Task: estimate the CAM-B3LYP result for orthorhombic CsCa<sub>2</sub>TaO<sub>5</sub> (Immm, No. 71).
Answer: computed band gap E<sub>g</sub> 7.98 eV

Q: What does r2SCAN give for tetragonal La<sub>2</sub>NiPtBi<sub>2</sub> (P-4m2, No. 115)?
A: The atomic volume is 26.6 Å^3/atom.